Within SCAN, hexagonal diamond Si in P63/mmc (+2% biaxial strain in the (11-20) plane, other dimensions held) is found to have an elastic strain energy of 12.17 meV/atom and an avg. in-plane stress (+ = tension) of 4.689 GPa.

Within PET-MAD-S 1.6 (machine-learned potential), Si7C in Pmm2 (-2.4% uniaxial strain along [100]) is found to have an elastic strain energy of 4.578 meV/atom and a uniaxial stress σ (positive in tension) of -3.595 GPa.

Within PBEsol, orthorhombic B2S3 in Cmc21 (+0.5% uniaxial strain along [100]) is found to have an elastic strain energy of 0.176 meV/atom and a uniaxial stress σ (positive in tension) of 0.813 GPa.

cubic InAuHf in F-43m (+1% biaxial strain in the (001) plane) was studied in r²SCAN, where its elastic strain energy equals 2.494 meV/atom and its avg. in-plane stress (+ = tension) equals 1.822 GPa.

Within GAM, In3GaN2As2 in Cm (+1% biaxial strain in the (010) plane, other dimensions held) is found to have an elastic strain energy of 2.018 meV/atom and an avg. in-plane stress (+ = tension) of 1.603 GPa.

Within PBEsol, monoclinic ZrIn2F6 in C2/m (+2% uniaxial strain along [100], other dimensions held) is found to have an elastic strain energy of 0.691 meV/atom and a uniaxial stress σ (positive in tension) of 0.552 GPa.

monoclinic Sb3AlNAs3 in Cm (+3% biaxial strain in the (001) plane, other dimensions held) was studied in LDA, where its elastic strain energy equals 12.11 meV/atom and its avg. in-plane stress (+ = tension) equals 2.530 GPa.

Within r²SCAN, monoclinic CsHF in C2/m (-0.75% uniaxial strain along [100]) (remark: doubtful) is found to have an elastic strain energy of 0.166 meV/atom and a uniaxial stress σ (positive in tension) of -0.309 GPa.